DFT results

1. initially bare Cu(111), then modified (added F: 9.1 per nm²), recoil ejection of CuF from the surface, kick along the outward normal to the group CuF as a whole with ligands that it shared with its neighbours, which has 9 Cu-Cu, 1 Cu-F and 2 F-Cu bonds to the surface and whose Cu lies 1.33 Å below the highest atom, 0.66 nm² cell at 0 K: r²SCAN molecular dynamics (remark: not checked against measurements; may be off, as the trajectory didn't conserve energy well) estimated residual outward kinetic energy of CuF after escape, for a recoil energy of 6.213 eV 0.38 eV